Computed values

At the HSE06 hybrid DFT level, interstitial H near the interface of SiO₂ with GaN of either polarity (interface 1: Ga-face GaN(0001)/SiO₂, 5.0 Å into GaN, coordination: 1 N (q = +1), 3 Ga (q = -1)) (remark: one site in one model; this method missed its lab check; includes rebonding) shows a mass-weighted displacement ΔQ between the charge states (+1/-1) of 8.6 amu^½ Å.

At the harmonic transition-state theory on r2SCAN+rVV10//rev-vdW-DF2 level, SiHOH(ads) → SiOH(ads) + H(ads) on the Ru(0001) surface (remark: the same calculation in rev-vdW-DF2 missed its lab check on barriers; no saddle was found on the path) shows a log10 of the backward rate constant in s⁻¹ (300 °C, per site at unit coverages) of 11.4.

According to HSE06 hybrid DFT, the point defect Siᵢ in wurtzite CdS (space group P6₃mc) (Δμ_i = 0 for all elements, relative to the elemental phases) (remark: a lower state may be missing; the guest may have taken a host atom's site; not checked against measurements) has a formation energy with Fermi level at valence band top (charge +4) of -1.76 eV.

At the r2SCAN+rVV10 level, TiCl4 adsorbed on Ge(100)-(2×1), with one SH and one H on each dimer, and every SH on the same side of the row (coverage 0.78 per nm², intact) shows a net Bader charge on the adsorbate of -0.15 e and a vacuum level shift on adsorption of 0.30 eV.

According to HSE06 hybrid DFT, the point defect V_{Ga} in beta-Ga₂O₃ (space group C2/m) (Ga site type: 4 × O at mean 1.84 Å, spin polarization 1 μB at q = -2 and 0 μB at q = -3, metastable minimum used for q = -3) (remark: one charge is never the lowest (negative U); an unsure charge correction; the host also self-traps holes; from an extrapolated curve; such barriers missed their lab check, and real ones can be far lower) has a classical capture barrier from the configuration-coordinate curves (hole capture at charge -3) of 0.31 eV.

According to RPBE, Pt(111) under 3% of biaxial compression has a work function of 5.59 eV.

According to optB88-vdW//rev-vdW-DF2, the reaction 4 IrSi(s) + SiH4(g) → Ir4Si5(s) + 2 H2(g) (remark: not checked against measurements) has an electronic reaction energy of -0.61 eV, a reaction free energy with each gas at 1 bar (200 °C) of -1.02 eV, a reaction free energy with each gas at 1 bar (300 °C) of -1.10 eV and a reaction free energy with each gas at 1 bar (400 °C) of -1.18 eV.

At the ωB97M-V//ωB97X-D3(BJ) level, the gas-phase dissociation PEt2 → PEt + C2H5 (remark: not checked against measurements) shows a bond dissociation energy at 0 K of 2.84 eV.

At the r2SCAN+rVV10 level, a vacuum-separated HfO₂ (100) slab containing 4 cation planes and constructed from the non-centrosymmetric orthorhombic structure (space group Pca2_1) (P ∥ c, 2 × (O → 2 F) per face, 25 Å² cell) (remark: not checked against measurements) shows a mean cation Bader charge in cation layer 1 (counted from the surface, mean of both faces) of 2.74 e and a mean cation Bader charge in cation layer 2 (counted from the surface, mean of both faces) of 2.66 e.

At the ωB97M-V//ωB97X-D3(BJ) level, the gas-phase ion-pair formation e⁻ + Sn(iPr)(NMe2) → Sn(iPr)⁺ + NMe2⁻ + e⁻ (remark: not checked against measurements) shows a thermochemical threshold energy at 0 K of 8.77 eV.

At the DD-RSH-CAM level, Mo on Y's site in rhombohedral YOF (space group R-3m) (remark: less sure for a partly filled d or f shell; the host's gap may be too wide) shows a transition level above valence band (+3/+2) of 2.89 eV, a transition level below conduction band (+3/+2) of 5.63 eV, a transition level above valence band (+2/+1) of 3.63 eV, a transition level below conduction band (+2/+1) of 4.90 eV, a transition level above valence band (+1/0) of 5.40 eV and a transition level below conduction band (+1/0) of 3.12 eV.

According to vdW-DF2, MgCp2 adsorbed on bare Mo(110) (coverage 0.89 per nm², intact) (remark: the same calculation in r2SCAN+rVV10 missed its lab check; partly dissociated, with a bond stretched by over 18%) has an adsorption energy (negative if bound) of -1.02 eV.

According to rev-vdW-DF2, the reaction Mo((CH3)3CN)(N(CH3)2)* → Mo(N(CH3)2)* + (CH3)3CN* on Si-terminated Mo3Si(110) (remark: this method missed its lab check; the barrier may be too low, as DFT didn't follow the whole path) has an activation barrier from the adsorbed reactant of 1.06 eV.

According to r2SCAN+rVV10, the reaction [C4H9O3P]H* + Hf(NMe2)4 → [C4H9O3P]Hf(NMe2)3* + HNMe2 (Hf(NMe2)4 = tetrakis(dimethylamido)hafnium) at a full inhibitor layer of butylphosphonic acid (bound by BuPO3H2 → PC4H10O3* + ½ H2; 5.6 per nm²) on clean TiN(100) surface (lateral cell area: 1.78 nm²) (remark: not checked against measurements; from a constrained structure, not a true saddle; its electronic state is in doubt) has an activation barrier (from the adsorbed state) of 6.51 eV.

At the LAK on r2SCAN geometries level, an O atom (bonded to 1 In, 1 Ga and 1 Zn at 1.80 to 2.14 Å) in non-crystalline In–Ga–Zn oxide with [In]:[Ga]:[Zn] = 2:3:1 (defect-free, melt-quenched sample 2) (remark: such values missed their lab check; a learned potential made the glass) shows a quadrupole coupling C_Q of ¹⁷O of 4.53 MHz.

At the harmonic transition-state theory on r2SCAN+rVV10//rev-vdW-DF2 level, Br loss from SiBrI* to give SiI* and Br* on the Si-terminated (101̄1) facet of hexagonal-phase MoSi₂ (remark: the same calculation in rev-vdW-DF2 missed its lab check on barriers; the surface itself rearranges) shows a log10 of the forward rate constant in s⁻¹ (200 °C) of 9.5, a log10 of the forward rate constant in s⁻¹ (300 °C) of 9.9, a log10 of the forward rate constant in s⁻¹ (400 °C) of 10.3 and a log10 of the backward rate constant in s⁻¹ (300 °C, per site at unit coverages) of 4.8.